{"formula": "moissanite-6H (silicon carbide)", "case": "Ti substitutional on Si, 2b position, (x, y, z) = (1/3, 2/3, 0.83), growth chemical potentials giving the defect its lowest E_form", "xc": "r2SCAN with HSE06 band edges", "defect formation energy ΔHD,q (q = 0, EF = EV) [eV]": 2.26, "defect formation energy ΔHD,q (q = -1, EF = EV) [eV]": 5.45, "defect formation energy ΔHD,q (q = -2, EF = EV) [eV]": 9.02}
{"formula": "Cd0.938Pb0.062S", "sg": "No. 186", "case": "random-alloy phase", "xc": "r2SCAN+rVV10", "formation energy from the elements [eV per atom]": -0.75}